First-principles data

Fe<sub>3</sub>Al<sub>8</sub>(10-1) slab in C2/c, outermost layer 2 Al, subsurface Al
functional: r2SCAN
work function: 3.46 eV

Rh<sub>2</sub>MoO<sub>6</sub>(110) slab in P4<sub>2</sub>/mnm, outermost layer 3 O, subsurface Rh<sub>4</sub>Mo<sub>2</sub>O<sub>6</sub>
functional: r2SCAN
work function: 5.85 eV

B2 PdCu(100) slab in Pm-3m, outermost layer Cu, subsurface Pd
functional: r2SCAN
work function: 4.56 eV

NiP in Cmc21, (100) surface, ending in P over Ni
functional: r2SCAN
work function: 5.12 eV

ThCr2Si2-type SrPd<sub>2</sub>Sb<sub>2</sub>(001) slab, outermost layer a half layer of Sr, subsurface Sb
functional: r2SCAN
work function: 2.63 eV

Sc<sub>5</sub>O<sub>7</sub>(010) slab in C2/m, outermost layer Sc<sub>5</sub>O<sub>7</sub>, subsurface Sc<sub>5</sub>O<sub>7</sub>
functional: r2SCAN
work function: 3.24 eV

Mn<sub>7</sub>Pd<sub>9</sub>(101) slab in I4/mmm, outermost layer Mn<sub>2</sub>Pd<sub>2</sub>, subsurface 2 Pd
functional: r2SCAN
work function: 4.08 eV

SrCa<sub>2</sub>Ag<sub>2</sub>Al<sub>7</sub>(10-11) slab in R-3m, outermost layer Ca, subsurface Al
functional: r2SCAN
work function: 2.90 eV